When hcp Ru(10-10) with 7.6 nm⁻² of F, randomly deposited and then annealed (mean of 2 samples, cut with its top layer 0.78 Å above the next, 92 Å² surface cell) is calculated with LAK + Boltzmann transport (remark: the same calculation in r2SCAN missed its lab check), the surface diffuseness 1 − p (0 = fully specular) is 0.810, the (ρ_film − ρ0)·t/2 for a thick film with two identical surfaces, averaged over current directions is 5.47 μΩ cm nm, the excess resistivity × film thickness per surface, thick-film limit, for current flow along [1-210] is 7.28 μΩ cm nm and the excess resistivity × film thickness per surface, thick-film limit, for current flow along [0001] is 3.67 μΩ cm nm.
We ran rev-vdW-DF2 on r²SCAN+rVV10 geometries on the reaction Si-OH + H2O → Si-OH + H2O of one molecule with one Si-OH bond in amorphous SiO2 with one OH group to six Si (modelled as Si36O75H6) (at one 1.62 Å bond picked for a low product, with the attacked Si bonded to 4 O, and the leaving O to 1 H and 1 Si at an angle of 116° to the bond) (remark: the same calculation in r2SCAN+rVV10 missed its lab check on reaction energies; the glass is a bond-switching model; an exchange, so it measures only a rearrangement of the glass) and found that its reaction energy (relative to the gas-phase molecule and pristine glass, by-product in the gas phase, negative if exothermic) is -0.08 eV.
We ran HSE06 on r²SCAN geometries on an In atom (bonded to 5 O; 3.72 Å from the defect) at an O vacancy (charge +2; the missing O was bonded to 1 In, 1 Ga and 2 Zn; nearest metals Zn at 2.3 Å, Zn at 2.3 Å, Ga at 2.9 Å, Ga at 3.2 Å and In at 3.7 Å) in amorphous In-Ga-Zn-O (In:Ga:Zn = 4:2:3) (remark: such values missed their lab check, which had only other elements; a learned potential made the glass; includes a lasting rearrangement of the glass) and found that its C_Q (e²qQ/h) of ¹¹⁵In is 351 MHz.
When initially bare NiAl(110), after adsorbing 4.3 O per nm² (0.92 nm² cell) is calculated with r²SCAN+rVV10 (remark: from a provisional projection), the ⟨ICOHP⟩ of intact Al–Ni back bonds, before modification, surface Al sites taking up 2 added O is -1.42 eV and the ⟨ICOHP⟩ of intact Al–Ni backbonds, after modification, surface Al with 2 added O is -1.00 eV.
We ran HSE06-D3(BJ)//r²SCAN+rVV10 on the etch step *OH + *OH → *O + H2O(g) (H2O forming from OH and a neighbouring OH; once the site has reacted with 2 HF) on tetragonal SrTiO₃(001) exposing a bare SrO surface plane (1.21 nm² slab cell) (remark: not checked against measurements; a better way to the gas may need less; the initial surface may have a lower form) and found that its effective barrier including desorption, defined as the largest rise from any state to a later state is 2.00 eV.
We ran ωB97M-V//ωB97X-D3(BJ) on gaseous As(OMe)⁻ (anion of: methoxoarsenic) and found that its spin multiplicity of the ground state is 2.
We ran HSE06 ΔSCF on r²SCAN+rVV10 geometries on an O atom (in C9H21O3Ti; bonded to C and Ti; accepting an H bond from O; one of 3 alike) of the adsorbed product of the step O-H* + Ti(OiPr)4 → O-Ti(OiPr)3* + iPrOH on hydroxyl-terminated α-Al₂O₃(0001) at a bridging OH coverage of 15.3 nm⁻² (θ = 0.73 nm⁻²) (remark: its lab check passed, but had no case like this; the product may have lower forms) and found that its O 1s core-level binding energy (CLBE, from the surface's pre-adsorption vacuum level, aligned to one measured peak) is 534.85 eV and its O 1s CLS relative to the substrate component is 0.69 eV.
When an antiparallel bilayer of ZrS2 on GaSe midway between AbbA BaC and AbbA CbA stacking (sites labeled bottom to top, uppercase for anions and lowercase for cations, strained to the same lattice parameter) is calculated with optB86b-vdW (remark: not checked against measurements), the change in electrostatic potential from the bottom vacuum to the top vacuum is -89.4 mV.
When V_O defect in amorphous In-Ga-Zn oxide, In/Ga/Zn = 2/3/1 (site-averaged, Fermi level at the conduction band minimum (n-type limit), ½O₂ reference) is calculated with DD-PBE0 (remark: a learned potential made the glass; not checked against measurements), the defect formation energy, q = +2 is 4.30 eV.
When an H atom (of a hydroxyl; nearest O at 0.979 and 1.98 Å; its O has In at 2.12 Å (which has 5 O), In at 2.40 Å (5 O)) at interstitial H (charge +1; as a hydroxyl; nearest metals In at 2.6 Å, In at 2.6 Å, In at 3.0 Å, Ga at 3.0 Å and Zn at 3.3 Å) in amorphous InGaZnO4 of low density (4.75 g/cm³) is calculated with r2SCAN (remark: such values missed their lab check, which had only other elements; a learned potential made the glass), the ²H C_Q is 0.255 MHz and the quadrupolar asymmetry is 0.05.
When the initial uptake of bis(ethylbenzene)molybdenum after the inhibitor (dimethylamino)trimethylsilane (100 Pa; a full layer wherever it stays) on bare TiN(100) against amorphous Al₂O₃ terminated by 7.2 OH per nm² (gas-phase precursor at a pressure of 10 Pa) is calculated with transition-state theory on optB88-vdW//r²SCAN+rVV10 (no better than guessing on published processes) (remark: r2SCAN+rVV10 missed its lab check on sticking probabilities; first steps on ideal surfaces, not a film's selectivity; one patch of a glass that a learned potential made; the limits are for a further step that takes 1 s or no time; the slab has a lower form; this approach missed its lab check on selectivity), the lower bound of log10 of the TiN(100)-to-Al₂O₃ uptake-rate ratio at 150 °C is 39.3 and the upper bound of the log10 uptake-rate ratio of TiN(100) to Al₂O₃ at 150 °C is 45.5.
When the (211) surface of NbAl3 (I4/mmm) (outer planes as cut: Al/Al/Nb/Al at depths of 0.0/0.4/0.8/1.3 Å, axes: 3.8 × 3.8 × 8.6 Å) is calculated with rev-vdW-DF2 (remark: not checked against measurements), the surface energy (at mid-range chemical potentials) is 2.27 J/m^2, the surface energy (Al-poor limit) is 2.33 J/m^2 and the surface energy (Al-rich limit) is 2.22 J/m^2.
We ran harmonic transition-state theory on r²SCAN+rVV10//rev-vdW-DF2 on Mo(NH)F* → MoF* + NH* on the Mo/N-terminated β-Mo₂N(001) surface (remark: the same calculation in rev-vdW-DF2 missed its lab check on barriers; the barrier may be far too high, as the path may not begin at the reactant's lowest pose) and found that its log10 of the rate constant of the forward reaction in s⁻¹ at 200 °C is -0.2, its log10 of the rate constant of the forward reaction in s⁻¹ at 300 °C is 2.3, its log10 of the rate constant of the forward reaction in s⁻¹ at 400 °C is 4.0 and its log10 of the site-normalized backward rate constant in s⁻¹ at unit coverages, 300 °C is 7.1.
We ran r²SCAN-D4//PBE0-D3(BJ) on the gas-phase reaction Sn(NHtBu)4 → Sn(NH2)(NHtBu)3 + Me2C=CH2 (remark: not checked against measurements) and found that its enthalpy of reaction at 298 K is 60.2 kJ/mol.
We ran RPBE//rev-vdW-DF2 on the decomposition of surface-bound CH₃CH₂CHC to surface-bound CH₃CHCHC and hydrogen adatom on Co(0001) and found that its energy barrier for the surface reaction from the adsorbed initial state is 0.95 eV.
When the decomposition of surface-bound Co(PF₃)₂ to surface-bound Co(PF₃) and PF₃ on silicon-terminated CoSi₂(111) is calculated with optB88-vdW//rev-vdW-DF2 (remark: the same calculation in rev-vdW-DF2 missed its lab check), the energy barrier for the surface reaction from the adsorbed initial state is 0.81 eV.